Simulation summary

| Formula | Space group | Theory | Atomic volume [Å3/atom] |
|---|---|---|---|
| Ta2MnFeIr2Al2 | P-4m2, no. 115 | MACE-MPA-0 (machine-learned potential) | 14.1 |